Calculated properties

gallium monoarsenide [F4̄3m], F_i at the Ga core of the Lomer edge dislocation, Burgers vector 1/2⟨110⟩, line along ⟨110⟩, glide plane (001), core structure: 5/7 ring, one defect per 16.0 Å of line by r2SCAN (remark: the crystal between the cell's cores is strongly sheared) → distance from F to its nearest atom (at the core, charge +1) 1.92 Å, Löwdin charge of F (at the core, charge +1) -0.44 e, distance of its best site from the core's centre (charge +1) 0.9 Å, excess Voronoi volume of its best site in the clean core (charge +1) -0.5 %